Simulation summary

Task: estimate the DFT (r2SCAN) result for Rh2Sb (Pnma, no. 62).
Answer: spectral reflectance R(λ) at 450 nm 49 %, spectral reflectance R(λ) at 550 nm 55 %, spectral reflectance R(λ) at 633 nm 55 % and spectral reflectance R(λ) at 650 nm 56 %

Task: estimate the DFT (r2SCAN) result for Sr2RhZn4Ga3 (P-4m2).
Answer: spectral reflectance R(λ) at 450 nm 57 %, spectral reflectance R(λ) at 550 nm 59 %, spectral reflectance R(λ) at 633 nm 59 % and spectral reflectance R(λ) at 650 nm 60 %

Task: estimate the DFT (r2SCAN) result for HfMnPt6 (P4/mmm, no. 123).
Answer: spectral reflectance R(λ) at 450 nm 59 %, spectral reflectance R(λ) at 550 nm 60 %, spectral reflectance R(λ) at 633 nm 57 % and spectral reflectance R(λ) at 650 nm 57 %

Task: estimate the DFT (r2SCAN) result for Sc3MgNi4 (R-3m).
Answer: spectral reflectance R(λ) at 450 nm 37 %, spectral reflectance R(λ) at 550 nm 38 %, spectral reflectance R(λ) at 633 nm 48 % and spectral reflectance R(λ) at 650 nm 50 %